Computed values

- Mo/o-Hf0.5Zr0.5O2/Mo stack in short circuit ((001)-oriented Pca2_1 film, (110)-oriented metal), 8 cation planes thick, ordered alloy, bcc Mo strained to fit the film, single domain, polarization counted from cubic fluorite, with Sn in place of all the outermost cations at its top interface, polarized away from the top interface, at the interface that the polarization points toward: r²SCAN+rVV10 (remark: not checked against measurements; an interface reacted; the film reconstructed here) areal density of contacts from the film's O to the electrode's Mo 11.4 per nm², shortest length of contacts from the film's O to the electrode's Mo 2.10 Å, mean length of contacts from the film's O to the electrode's Mo 2.17 Å, areal density of contacts from the film's Hf to the electrode's Mo 13.9 per nm², shortest length of contacts from the film's Hf to the electrode's Mo 2.80 Å, mean length of contacts from the film's Hf to the electrode's Mo 3.32 Å